Calculated properties

With DFT-r2SCAN, we obtain for an O vacancy with added H near the interface of orthorhombic Hf0.5Zr0.5O2(100) on amorphous SiO2 (5.9 Å into the orthorhombic Hf0.5Zr0.5O2 from interface 1) (remark: one site in one model; a metastable level in HSE06; the same calculation in HSE06 missed its lab check) a position of the +1/0 level above the valence-band top of orthorhombic Hf₀.₅Zr₀.₅O₂ of 4.05 eV and a position of the 0/-1 level above the valence-band top of orthorhombic Hf₀.₅Zr₀.₅O₂ of 4.05 eV.